Calculations on ZrGeO$_{4}$ in I4$_{1}$/a with r2SCAN yield a calculated band gap of 4.60 eV.